First-principles data

According to r2SCAN+rVV10, Cs3Pu4Br12 [No. 71] has a total magnetic moment per atom of 1.21 μB/atom. At the r²SCAN level, Zr3Fe5Co3Al [No. 160] shows a total magnetic moment per atom of 1.09 μB/atom. According to r2SCAN+U, NbVO4 [No. 14] has a total magnetic moment per atom of 0.00 μB/atom. According to r²SCAN, La2Co5Ni5 [No. 47] has a total magnetic moment per atom of 0.82 μB/atom. At the r²SCAN level, Hf3Ti2Bi4 [No. 12] shows a total magnetic moment per atom of 0.00 μB/atom. According to r2SCAN+U, Rb2Li2PuO4 [No. 12] has a total magnetic moment per atom of 0.00 μB/atom. At the r2SCAN+rVV10 level, La2FeSi [R3m] shows a total magnetic moment per atom of 0.00 μB/atom. According to r²SCAN, Co3Ni2 [R-3m] has a total magnetic moment per atom of 1.39 μB/atom. As measured, Co0.6Ni0.4 (alloy, Fm-3m) has a saturation moment per atom of 1.33 μB.